{"formula": "Mo(110) with half a monolayer of O adsorbed at three-fold hollows in a (2×1) pattern", "case": "surface Mo atom (bonded to O and 10 Mo, and to O of the adsorbate; 1.1 Å below the adsorbate-free surface's top heavy atom) beside intact adsorbed acetone, coverage 0.89 per nm²", "xc": "r2SCAN+rVV10", "length of the Mo–O bond [Å]": 2.06, "Mo-Mo bond length (min) [Å]": 2.62, "longest Mo–Mo bond length [Å]": 3.18, "surface–adsorbate Mo–O bond length [Å]": 2.19}
{"formula": "a single Cu adatom on Co(0001) with W in a quarter of its top layer", "xc": "RPBE", "remark": "the added element's arrangement is assumed", "shortest interatomic distance to Co at the equilibrium adsorption site (lowest in energy) [Å]": 2.42, "vertical adatom height in the most favourable adsorption site, referenced to the clean surface's outermost atom [Å]": 1.92, "net atomic charge from Bader analysis at the most stable site [e]": 0.05, "abs(m_s) of the adatom from Hirshfeld partitioning, lowest-energy adsorption site [Bohr magnetons]": 0.08}
{"formula": "isolated Hf atom on substrate-free 1H-MoS2 single layer with a same-side S vacancy pair on nearest-neighbour sites of the upper face", "xc": "rev-vdW-DF2 on r2SCAN+rVV10 geometries", "remark": "not checked against measurements; leaving the opening costs more", "penetration barrier through the sheet from the most stable site [eV]": 3.78}
{"formula": "polar orthorhombic (Pca21) HfO2 with Gd on 6.25% of the cation sites and compensating vacancies on 1.56% of the O sites", "case": "(111) film at -3% biaxial strain, one quasi-random Hf30Gd2O63 cell, single domain, axis 1 the long one and 3 along the polarization as counted from fluorite", "xc": "LDA", "remark": "not checked against measurements", "stiffness tensor element c11 [GPa]": 450, "stiffness tensor element c22 [GPa]": 414, "stiffness tensor element c33 [GPa]": 389, "stiffness tensor element c23 [GPa]": 148, "stiffness tensor element c13 [GPa]": 169, "stiffness tensor element c12 [GPa]": 204}
{"formula": "dicobalt hexacarbonyl tert-butylacetylene adsorbed on bare bixbyite Y2O3(111)", "case": "coverage 0.52 per nm², intact", "xc": "r2SCAN+rVV10", "remark": "not checked against measurements", "E_ad (negative values indicate attraction to the surface) [eV]": -2.91}
{"formula": "InGaZnO4 (amorphous, low density, 4.75 g/cm³)", "case": "O atom (bonded to 2 In, 1 Ga and 1 Zn; 3.90 Å from the defect) at interstitial H (charge -1; as H on metal; nearest metals In at 1.8 Å, Ga at 2.8 Å, In at 3.1 Å, In at 3.1 Å and Zn at 3.2 Å)", "xc": "r²SCAN", "remark": "not checked against measurements; a learned potential made the glass; usually not the lowest form at this charge; without the cell's charged background, about 0.2 eV higher per unit of positive charge; with the core hole its sign may differ", "initial-state O 1s core-level binding energy shift relative to the O average in the defect-free film [eV]": 0.39, "defect-induced initial-state shift in the O 1s binding energy of the same atom [eV]": -0.05}
{"formula": "gaseous CF3Br⁻", "case": "doublet, anion of: bromotrifluoromethane", "xc": "ωB97X-D3(BJ)", "C–F distance (center to ligand) [Å]": 1.353, "d(C–Br) [Å]": 2.691, "bromine–carbon–fluorine angle [deg]": 112, "F-C-F bond angle [deg]": 107}
{"formula": "gas-phase dissociative ionization e⁻ + ZnCl2(OMe2) → ZnCl2 + Me2O⁺ + 2 e⁻", "xc": "PBE0-D3(BJ)//ωB97X-D3(BJ)", "remark": "not checked against measurements", "thermodynamic threshold energy at 0 K [eV]": 10.28}
{"formula": "a free-standing (001) film of 3 cation layers cut from polar orthorhombic (Pca21) ZrO2", "case": "polar axis c, with 1 × (OH⁻ added on the positive face and H⁺ added on the negative face) per 27 Å² cell", "xc": "r2SCAN+rVV10", "remark": "not checked against measurements; sensitive to the arrangement of H; the k-mesh can miss a band edge", "ionization energy I at the face with positive polarization charge [eV]": 6.19, "ionization energy of the negative polar surface [eV]": 6.44, "EA (positive polar face) [eV]": 2.68, "electron affinity (EA) on the face with negative polarisation charge [eV]": 2.93, "calculated bandgap energy (counting any surface states) [eV]": 3.5}
{"formula": "Sb–Hg pair (neutral atoms, isolated)", "case": "lowest electronic state found, relative to the separate atoms", "xc": "scalar-relativistic PBE0", "remark": "not checked against measurements", "interatomic potential at 0.9 Å [eV]": 542.3, "interatomic potential at 1 Å [eV]": 346.5, "interatomic potential at 1.1 Å [eV]": 223.3, "interatomic potential at 1.2 Å [eV]": 145.0, "interatomic potential at 1.3 Å [eV]": 94.07, "interatomic potential at 1.4 Å [eV]": 61.25}
{"formula": "fluorine interstitial defect in a-Ga-Zn-O, Ga/Zn = 2/1", "case": "at a site where it rests at charge -1 as a fluoride ion, with F bonded to Ga at 1.84 Å, Ga at 2.22 Å, Fermi level at the conduction band minimum, against ½F2", "xc": "r²SCAN", "remark": "a learned potential made the glass; not checked against measurements; one site in one model", "formation energy of the defect in the -1 charge state [eV]": -3.37}
{"formula": "Zn–Sr pair (neutral atoms, isolated)", "case": "lowest electronic state found, relative to the separate atoms", "xc": "scalar-relativistic PBE0", "remark": "not checked against measurements", "interatomic potential at 0.6 Å [eV]": 1031.2, "interatomic potential at 0.7 Å [eV]": 568.2, "interatomic potential at 0.8 Å [eV]": 327.6, "interatomic potential at 0.9 Å [eV]": 200.0, "interatomic potential at 1 Å [eV]": 127.8, "interatomic potential at 1.1 Å [eV]": 84.11}
{"formula": "4H-SiC", "case": "substitutional Rh on the Si site (Rh_Si), 4H polytype, hexagonal (h) Si site, charge +1, no free-carrier scattering, averaged over directions", "xc": "PBEsol (partly with r2SCAN force constants) + T-matrix and Boltzmann transport", "remark": "the same calculation in r2SCAN missed its lab check on dopants that give free carriers; the defect's scattering is probably a little low; from a small supercell, whose images affect the defect strongly", "lattice thermal conductivity at 300 K for a defect concentration of 1 × 10¹⁷ cm⁻³ [W/m-K]": 419, "lattice component of the thermal conductivity at 300 K with 1 × 10¹⁸ defects per cm³ [W/m-K]": 386, "κ_ph (T = 300 K, n_def = 1 × 10¹⁹ cm⁻³) [W/m-K]": 299, "lattice thermal conductivity κ_L (300 K, 1e20 defects/cm³) [W/m-K]": 162}
{"formula": "bare tungsten(110)", "case": "reaction Si(nBu)(OH)3 → Si(nBu)(OH)2* + OH* (Si(nBu)(OH)3 = butyltrihydroxysilane), 1.13 nm² cell", "xc": "r2SCAN+rVV10", "q_Bader of the reacting W atom at the transition state [e]": 0.21, "q_Bader of the reacting Si atom at the transition state [e]": 2.07, "q_Bader of the reacting O atom at the transition state [e]": -1.28}
{"formula": "α-cristobalite SiO2(101) surface with 4.9 single silanol groups per nm²", "case": "band of the O-H stretch of OH bonded to Si (one mode per cell) at the reacting site after the step O-HfCl3* + NH3 → O-HfCl2(NH2)* + HCl (earlier: HfCl4 binds at O-H and loses Cl as HCl), 1.6 nm² cell", "xc": "r2SCAN+rVV10", "remark": "not checked against measurements; the product may have lower forms", "absolute IR intensity A per cell (E-field perpendicular to the surface) [km/mol]": 6.1}
{"formula": "C at the Σ11 (113)[1-10] symmetric tilt grain boundary in fcc Ir", "case": "1.17 solute atoms per nm²", "xc": "r²SCAN", "remark": "this method missed its lab check", "segregation energy at the most stable site, relative to the most stable site in bulk Ir (negative = bound) [eV]": -0.56}
{"formula": "ScRh6P4", "sg": "P-6, hexagonal", "case": "r2SCAN structure", "xc": "PBEsol + Boltzmann transport with a constant mean free path", "remark": "not checked against measurements", "[ρ(B) − ρ(0)]/ρ(0) (orbital, B ⊥ J, mean of three axes, Bλ = 100 T nm) [%]": 1.1, "[ρ(B) − ρ(0)]/ρ(0) (orbital, B ⊥ J, mean of three axes, Bλ = 1000 T nm) [%]": 31, "three-axis-averaged longitudinal orbital magnetoresistance at Bλ = 100 T·nm [%]": 0.43, "three-axis-averaged longitudinal orbital magnetoresistance at Bλ = 1000 T·nm [%]": 11}
{"formula": "TeCl2⁺ + Cl + 2e⁻ channel in electron ionization of gaseous TeCl3", "xc": "PBE0-D3(BJ)//ωB97X-D3(BJ)", "remark": "not checked against measurements", "thermodynamic threshold energy at 0 K [eV]": 10.48}
{"formula": "the reaction CHOH* → COH* + H* on Ru(10-15)", "xc": "harmonic transition-state theory on RPBE//rev-vdW-DF2", "log10 of the forward rate constant in s⁻¹ at 200 °C": 10.3, "log10 of the forward rate constant in s⁻¹ at 300 °C": 10.8, "log10 of the forward rate constant in s⁻¹ at 400 °C": 11.2, "log10 of the backward rate constant in site⁻¹ s⁻¹ at 300 °C and unit coverages": 6.6}
{"formula": "Co(NO)(a) → Co(a) + NO(a) on the CoAl(110) surface terminated by both Al and Co", "xc": "harmonic transition-state theory on rev-vdW-DF2", "remark": "this method missed its lab check on barriers; the saddle has no imaginary mode on a rigid slab; an earlier saddle may be higher", "log10 of the forward rate constant in s⁻¹ at 200 °C": 9.4, "log10 of the forward rate constant in s⁻¹ at 300 °C": 9.9, "log10 of the forward rate constant in s⁻¹ at 400 °C": 10.2}
{"formula": "amorphous In-Zn oxide (In:Zn = 1:5)", "case": "Zn atom (neighbours O at 1.89, 1.96 and 2.00 Å; H at 1.71 Å; nearest metal Zn at 2.77 Å; 1.71 Å from the defect) at an O vacancy holding one H (charge +1; as H on metal; the missing O was bonded to 1 In and 3 Zn; nearest metals Zn at 1.9 Å, Zn at 2.0 Å, In at 2.4 Å, Zn at 2.8 Å and Zn at 3.1 Å)", "xc": "r²SCAN", "remark": "such values missed their lab check; a learned potential made the glass", "⁶⁷Zn NQCC (C_Q) [MHz]": -14.5, "electric field gradient asymmetry parameter": 0.67}
{"formula": "gas-phase reaction Nb(NEt2)5 → Nb(NHEt)(NEt2)4 + C2H4", "xc": "ωB97M(2)//PBE0-D3(BJ)", "remark": "not checked against measurements", "enthalpy of reaction at 298 K [kJ/mol]": 78.7}
{"formula": "Ti", "sg": "P63/mmc, hexagonal", "case": "in tension along [10-10], other stresses relaxed", "xc": "r²SCAN", "remark": "in r2SCAN the structure is unstable, or nearly so, even before it's strained; run without spin, though a magnetic state lies lower at the highest stress", "relative change in volume ΔV/V_0 under 15% tensile strain [%]": 3.8, "relative change in volume ΔV/V_0 under 17.5% tensile strain [%]": 4.2, "relative change in volume ΔV/V_0 under 20% tensile strain [%]": 4.5, "relative change in volume ΔV/V_0 under 22.5% tensile strain [%]": 4.7, "relative change in volume ΔV/V_0 under 25% tensile strain [%]": 4.6}
{"formula": "(121) twin GB in NiSi (MnP prototype)", "xc": "r2SCAN + Landauer transport", "remark": "this method missed its lab check on pure metals' clean boundaries", "Sharvin-corrected specific resistance [fΩ m²]": 1.66, "mean electron reflectance [%]": 49.7, "G/A (Landauer) [×10¹⁵ S/m²]": 0.2986}